Calculated properties

Ge at the Σ5 (310)[001] symmetric tilt grain boundary in fcc Cu, one solute atom per 0.81 nm² by r2SCAN (remark: not checked against measurements) → free-surface segregation energy from a substitutional site in bulk Cu (negative if bound) (solute at its most stable site on either fracture surface) -0.99 eV